First-principles data

Task: estimate the PBEsol on HSE06 geometries result for W in an interstitial position (W_i) in wurtzite gallium(III) nitride (charge +2, spin 1, about Cs symmetry, nucleus: Ga with 4 N at 1.93 to 2.00 Å, 4.54 Å from the atom with the most spin) (remark: the isotropic part lacks core polarization).
Answer: isotropic hyperfine parameter a(⁶⁹Ga) 59.5 MHz and ⁶⁹Ga anisotropic hyperfine parameter b (A∥ = a + 2b) 3.15 MHz